LaSnH (Cmcm), element: Sn / a learned potential, harmonic, on a structure that the potential relaxed and DFT didn't / lowest optical phonon at Γ (negative if imaginary) by a learned potential 62 cm⁻¹ / highest phonon at Γ without the LO shift by a learned potential 857 cm⁻¹ / lowest phonon among the waves that double the cell (negative if imaginary) by a learned potential 44 cm⁻¹ / most imaginary phonon (negative, or 0 if there is none) by a learned potential 0 cm⁻¹ / top of the phonon spectrum by a learned potential 893 cm⁻¹ / mean phonon frequency by a learned potential 336 cm⁻¹
orthorhombic Cs2BaCdSb2 (Pmc21, orthorhombic) / HSE06 / theoretical least direct gap 0.85 eV
tetragonal Mg2InAlTe4 (I-42m, tetragonal) / r2SCAN+rVV10 / energy of formation -0.64 eV/atom
Mg4PdAg2Bi (P4/mmm) / r²SCAN / energy of formation -0.30 eV/atom